DFT results

BiSb$_3$Sn$_4$O$_{14}$ (R$\bar{3}$m, rhombohedral) was studied in LAK, where its theoretical band-gap energy equals 2.54 eV.

Within DFT (PBEsol), a slab cut parallel to the (001) plane of HfC (~12 Å thick, outermost Hf replaced by W) is found to have a work function φ of 4.09 eV.

Within PET-OMAD-S+D3(BJ) (machine-learned potential), neutral Al$_{\mathrm{i}}$ in SC16 AlAs (aluminum-rich, 32 atoms/cell) is found to have an E$_{form}$ of 1.97 eV.

Within DFT (PBE), K$_4$ZnCSe (R3m, rhombohedral) is found to have an a-axis lattice constant of 5.535 angstrom, a c lattice constant of 25.39 angstrom, a crystallographic density D$_x$ of 2.312 g/cm3, a mean nearest-neighbor separation of 2.700 angstrom and a smallest interatomic separation of 1.847 angstrom.

Se3S5 (I4/mmm) was studied in r2SCAN+rVV10, where its N(E) within ~0.4 eV of E$_F$ equals 0.497 states/eV per atom.

The (0001) surface of Sn (P63/mmc) (22.6 Å film, hydrogen-capped) was studied in DFT (r2SCAN), where its ionization energy equals 4.53 eV.

V$_6$BiSb$_3$ (R3m, rhombohedral) was studied in MS2 (remark: doubtful: it includes the strain energy of another functional's geometry), where its excess enthalpy over a mechanical mixture of R$\bar{3}$m V$_3$Sb$_2$ and R$\bar{3}$m V$_3$Bi$_2$ equals 14.25 meV/atom.

Within HSE06@PBE, the (010) surface of Zn3SSeTe (Cm) (8.2 Å film) is found to have an ionization energy of 6.29 eV.